First-principles data

cubic Cs₂InSbI₆ (Fm3̄m, #225) was studied in DFT-PBEsol, where its V/N equals 45.7 Å³ per atom.

orthorhombic Ta₇In (Cmmm, #65) (at p = 9 GPa) was studied in hybrid DFT (HSE06), where its calculated energy gap equals 0.00 eV.

Within DFT (LDA), CsNa2CdF5 (Immm) is found to have a calculated energy gap of 4.13 eV.

alpha-B2O3 (P3121) (-3% uniaxial strain along [0001]) was studied in HSE06@PBE, where its calculated energy gap equals 8.59 eV. When unstrained B2O3 (α, hexagonal, P3121) is measured, the band gap is 9.0 eV.

orthorhombic CoNiSi₂ (Pmc2₁, #26) (-1% biaxial strain parallel to (001)) was studied in PET-OMat-S (machine-learned potential), where its total energy per atom referenced to zero strain equals 2.000 meV/atom and its avg. in-plane stress (+ = tension) equals -2.692 GPa.

Within DFT-PBEsol, Hf2Ti4NiSb (Pm) (-0.8% biaxial strain in the (100) plane) is found to have a DOS within ~0.2 eV of EF of 0.932 states/eV per atom, a total energy per atom referenced to zero strain of 1.711 meV/atom and an avg. in-plane stress (+ = tension) of -2.102 GPa.

Within PET-OMat-S (machine-learned potential), tetragonal Co₅Ru₄ (I4/mmm, #139) is found to have a lowest optical phonon frequency at Γ (imaginary shown as negative) of 139.3 1/cm.

tetragonal V₅MnFe₄ (P4/mmm, #123) was studied in DFT (r2SCAN) (remark: doubtful), where its enthalpy of formation equals -0.10 eV atom⁻¹.

Within DFT (r2SCAN), orthorhombic Ti₂CuAl (Pmmm, #47) (at p = 12 GPa) is found to have a maximum first-shell Ti–neighbour separation r_max of 2.786 Å and a ΔV/V of -7.684 %.

trigonal SnY₄S₇ (P3̄m1, #164) was studied in B3PW91, where its calculated energy gap equals 2.54 eV.

MgTa2S4 (Pnnm) was studied in SOGGA, where its V/N equals 17.3 Å³ per atom.

trigonal V₂IrNi₂Si₄ (P3m1, #156) (+2% strain along the [0001] axis, no transverse cell relaxation) was studied in PBEsol+DMFT, where its largest screened d-shell local moment in the paramagnetic phase equals 0.843 μB, its max. d-shell μ_inst equals 2.118 μB and its ratio of the quasiparticle effective mass to the band mass equals 1.605.

Within DFT (r2SCAN), rhombohedral Ca₈InN₄ (R3̄m, #166) is found to have a calculated energy gap of 0.00 eV.

Within r2SCANh, In3GaTeS3 (Pm) (+1% biaxial strain in the (001) plane) is found to have a calculated energy gap of 1.93 eV.

Within PET-OMAD-S+D3(BJ) (machine-learned potential), rock-salt RbF (+2% strain along the [001] axis, no transverse cell relaxation) is found to have a total energy per atom referenced to zero strain of 1.739 meV/atom and a tension-positive uniaxial stress of 1.252 GPa.

Within vdW-DF, monoclinic NbVSe₄ (Pm, #6) is found to have a V/N of 24.6 Å³ per atom.

orthorhombic PdNiCuSn (Pmmm, #47) was studied in DFT-PBEsol, where its V/N equals 14.0 Å³ per atom.

monoclinic GaNF (C2/m, #12) was studied in MVS (remark: doubtful), where its reciprocal of the direction-averaged inverse hole effective mass equals 2.380 m₀.

hexagonal LiNbO₂ (P6₃/mmc, #194) (+1.5% strain applied along the [11̄00] axis) was studied in hybrid DFT (HSE06), where its calculated smallest valence-to-conduction band gap at the same k-point equals 2.288 eV, its reciprocal of the direction-averaged inverse hole effective mass equals 0.619 m₀, its total energy per atom referenced to zero strain equals 2.376 meV/atom and its tension-positive uniaxial stress equals 6.181 GPa.

orthorhombic CTe₂ (Pbcn, #60) (at p = 0.5 GPa) was studied in TASK (remark: doubtful), where its electron band mass equals 0.69 m₀.

Within DFT (r2SCAN), hexagonal KLuTe₂ (P6₃/mmc, #194) is found to have a Debye temperature ΘD from the average sound velocity of 189.0 K.

orthorhombic ZrSeTe (I2₁2₁2₁, #24) (+1% strain along the [010] axis, no transverse cell relaxation) was studied in DFT (r2SCAN), where its median optical transition energy equals 3.835 eV.

rhombohedral MgZnSe₂ (R3m, #160) (+1.6% biaxial strain parallel to (101̄0)) was studied in DFT (r2SCAN), where its reciprocal of the direction-averaged inverse hole effective mass equals 0.415 m₀, its total energy per atom referenced to zero strain equals 3.677 meV/atom and its avg. in-plane stress (+ = tension) equals 1.489 GPa.

Within DFT-PBEsol, orthorhombic Zn₄InPbSi₂As₈ (Amm2, #38) (-1% strain applied along the [010] axis) is found to have a V/N of 23.3 Å³ per atom.